formula & space group & system & theory & remark & result & lab value \\
\hline
CsKZnSn & Ama2 & neutral Cs vacancy defect, 32 atoms per supercell & DFT-r2SCAN & - & theoretical widest gap near the Fermi level 0.783 eV; theoretical gap between filled and empty levels 0.000 eV & - \\
Ga6P2As3Sb & Pmm2 & neutral Sb-on-P antisite, 24-atom cell & DFT-r2SCAN & - & theoretical widest gap near the Fermi level 0.741 eV; theoretical gap between filled and empty levels 0.741 eV & - \\
LaNi2O4 & I41/a & neutral La vacancy defect, 28 atoms per supercell & DFT-HSE06 & - & theoretical widest gap near the Fermi level 2.111 eV; theoretical gap between filled and empty levels 2.111 eV; net spin moment of the cell 7 μB; largest spin moment on one atom 0.860 μB & - \\
CdHg3Se3Te & R3m & neutral Te-on-Cd antisite defect, 32 atoms per supercell & PBE0-1/3 & doubtful & theoretical widest gap near the Fermi level 1.458 eV; theoretical gap between filled and empty levels 1.458 eV; net spin moment of the cell 0.000 μB & - \\
TlFeF6 & R-3 & neutral native F interstitial, 32 atoms per supercell & evGW0@r2SCAN & doubtful & theoretical widest gap near the Fermi level 3.586 eV & - \\
K2LiCrF6 & Fm-3m & Tl substituting for K, 1 in 8 & DFT-r2SCAN & - & theoretical widest gap near the Fermi level 3.406 eV; theoretical gap between filled and empty levels 3.406 eV & - \\
ScSb3Se4Te2 & P1 & neutral Sb vacancy defect (site 3 of 3), 30 atoms per supercell & rVV10 & - & theoretical widest gap near the Fermi level 0.655 eV; theoretical gap between filled and empty levels 0.000 eV & - \\
Ba2Zn2O2SeTe & P3m1 & - & DD-RSH-CAM & - & theoretical widest gap near the Fermi level 2.595 eV; theoretical gap between filled and empty levels 2.595 eV & - \\
Zn7S6Te & Cm & neutral S vacancy defect (site 5 of 6), 42 atoms per supercell & DFT-HSE06 & - & theoretical widest gap near the Fermi level 2.229 eV; theoretical gap between filled and empty levels 2.229 eV & - \\
zinc-blende GaN & F-43m & Co-on-Ga substitution, substituted fraction x = 1/16 & DFT (LDA) & - & theoretical widest gap near the Fermi level 0.864 eV; theoretical gap between filled and empty levels 0.000 eV & undoped GaN (zincblende, F-43m): band gap = 3.3 eV (0 K, direct) \\
Rb2ReFCl5 & I4mm & Br-on-Cl substitution (site 1 of 2), substituted fraction x = 1/20 & B3LYP & - & theoretical widest gap near the Fermi level 2.834 eV; theoretical gap between filled and empty levels 2.834 eV; net spin moment of the cell 12 μB; largest spin moment on one atom 1.633 μB & - \\
Li2MnTeO6 & C2 & neutral Li vacancy defect (6-fold site), 30 atoms per supercell & RS-DDH & - & theoretical widest gap near the Fermi level 2.859 eV; theoretical gap between filled and empty levels 0.000 eV; net spin moment of the cell 8 μB; largest spin moment on one atom 2.925 μB & - \\
Cd3Zn2S5 & R3m & - & DFT-r2SCAN & - & theoretical widest gap near the Fermi level 1.765 eV; theoretical gap between filled and empty levels 1.765 eV & - \\
Ba2H2O2ClI & P3m1 & Se-on-Cl substitution, substituted fraction x = 1/4 & DFT-HSE06 & - & theoretical widest gap near the Fermi level 3.924 eV; theoretical gap between filled and empty levels 0.633 eV; net spin moment of the cell 1 μB; largest spin moment on one atom 0.517 μB & - \\
GaAl7P4As4 & P1 & - & DFT-HSE06 & - & theoretical widest gap near the Fermi level 2.091 eV; theoretical gap between filled and empty levels 2.091 eV & - \\
Sr3ScRhO6 & R-3c & Mn-on-Rh substitution, substituted fraction x = 1/4 & RS-DDH & - & theoretical widest gap near the Fermi level 3.600 eV; theoretical gap between filled and empty levels 3.600 eV; net spin moment of the cell 4 μB; largest spin moment on one atom 3.467 μB & - \\
stannite-type Cu2CdSnS4 & - & Ti-on-Sn substitution, substituted fraction x = 1/4 & DFT-PBEsol & - & theoretical widest gap near the Fermi level 0.380 eV; theoretical gap between filled and empty levels 0.380 eV & undoped Cu2CdSnS4 (tetragonal, I-42m): band gap = 1.4 eV \\
Cs4KCuO2Se & P4/mmm & - & r2SCAN+D3(BJ) & - & theoretical widest gap near the Fermi level 1.103 eV; theoretical gap between filled and empty levels 1.103 eV & - \\
RbTlIn2Cl4 & P2/m & Na-on-Rb substitution, substituted fraction x = 1/4 & DFT-HSE06 & - & theoretical widest gap near the Fermi level 2.954 eV; theoretical gap between filled and empty levels 2.954 eV & - \\
double perovskite NaMgLaTeO6 & - & Li-on-Na substitution, substituted fraction x = 1/4 & DFT-HSE06 & - & theoretical widest gap near the Fermi level 4.551 eV; theoretical gap between filled and empty levels 4.551 eV & - \\
Sn2CN2O & Pccn & P-on-O substitution, substituted fraction x = 1/8 & DFT-HSE06 & - & theoretical widest gap near the Fermi level 1.926 eV; theoretical gap between filled and empty levels 0.000 eV & - \\
Ag3PSe4 & Pmn21 & - & DD-RSH-CAM & - & theoretical widest gap near the Fermi level 1.611 eV; theoretical gap between filled and empty levels 1.611 eV & - \\
Ga2SSe2 & I41md & neutral Se vacancy, 30-atom cell & DD-r2SCANH & - & theoretical widest gap near the Fermi level 2.724 eV; theoretical gap between filled and empty levels 2.724 eV & - \\
Ba3SrTa2O9 & P-3m1 & Re substituting for Ta, 1 in 4 & DFT-HSE06 & - & theoretical widest gap near the Fermi level 1.836 eV; theoretical gap between filled and empty levels 0.717 eV; net spin moment of the cell 1.997 μB; largest spin moment on one atom 1.573 μB & - \\
CdZnS2 & P3m1 & neutral Cd vacancy (site 3 of 3), 36-atom cell & DFT-HSE06 & doubtful: the moment doesn't fit the electron count, so bands are partly filled on this k-mesh & theoretical widest gap near the Fermi level 2.021 eV; theoretical gap between filled and empty levels 0.000 eV; net spin moment of the cell 1 μB; largest spin moment on one atom 0.374 μB & - \\
MgCd2ZnTe4 & Pmm2 & Be-on-Mg substitution, substituted fraction x = 1/4 & MN15 & - & theoretical widest gap near the Fermi level 2.853 eV; theoretical gap between filled and empty levels 2.853 eV & - \\
Cd2SnO4 & Pbam & Br substituting for O (4-fold site), 1 in 16 & rev-vdW-DF2 & - & theoretical widest gap near the Fermi level 0.234 eV; theoretical gap between filled and empty levels 0.000 eV & - \\
Rb2CuAuCl6 & I4/mmm & neutral Cl-on-Au antisite defect, 40 atoms per supercell & ωB97X & doubtful & theoretical widest gap near the Fermi level 4.098 eV; theoretical gap between filled and empty levels 4.098 eV; largest spin moment on one atom 0.632 μB & - \\
KHS & Cmcm & As-on-S substitution, substituted fraction x = 1/8 & HSE12s & - & theoretical widest gap near the Fermi level 1.678 eV; theoretical gap between filled and empty levels 1.310 eV; net spin moment of the cell 1 μB; largest spin moment on one atom 0.389 μB & - \\
MgPdF6 & R-3 & - & r2SCANh & - & theoretical widest gap near the Fermi level 3.511 eV; theoretical gap between filled and empty levels 3.511 eV & - \\
cubic perovskite SrSiO3 & - & - & TASK & - & theoretical widest gap near the Fermi level 5.253 eV; theoretical gap between filled and empty levels 5.253 eV & - \\
KMgAuSe2 & P2/c & neutral Mg vacancy, 30-atom cell & DFT-r2SCAN & - & theoretical widest gap near the Fermi level 1.224 eV; theoretical gap between filled and empty levels 1.224 eV & - \\